First-principles data

According to MS-B86bl, cubic Y4IrIn in F-43m (remark: doubtful: it includes the strain energy of another functional's geometry) has a formation energy of -0.60 eV per atom.

At the PBEsol level, Ge substituting for As in Ba2Ca2As2O in I4/mmm (1 in 10) (remark: doubtful: the moment doesn't fit the electron count, so bands are partly filled on this k-mesh) shows a net spin moment of the cell of 0.556 μB and a largest spin moment on one atom of 0.217 μB.

According to HSE06, Al substituting for Ga in LiGaI4 in I-4 (1 in 5) has a calculated widest gap near the Fermi level of 3.906 eV and a calculated gap between filled and empty levels of 3.906 eV.

At the EAM (force field) level, tetragonal ZrTi4Co in P4/mmm shows a volume of 17.4 Å³ per atom.

At the HSE06 level, tetragonal Rb2MoBr5I in I4mm shows a density of states within about 0.4 eV of the Fermi level of 0.016 states/eV per atom and a largest spin moment on one atom of 1.645 μB.

At the HSE06 level, Cd_Ti in rhombohedral Ti3AlC in R-3m (1 of 21 replaced) shows a substitution energy of 2.91 eV.

According to PBEsol, Li_Ag (12-fold site) in monoclinic YAg8Al4 in C2/m (1 of 16 replaced) has a lattice constant a of 10.57 Å, a lattice constant b of 9.123 Å, a lattice constant c of 5.293 Å, a mean distance from the doped site to its 12 nearest neighbours of 2.849 Å and a change in volume per atom of -0.591 %.

According to HSE06, neutral V_C (site 1 of 2) in orthorhombic HfTi7C2N2 in Pmm2 (vs. pure elements, 36 atoms/cell) (remark: doubtful: it includes the strain energy of another functional's geometry) has a formation energy of 2.88 eV.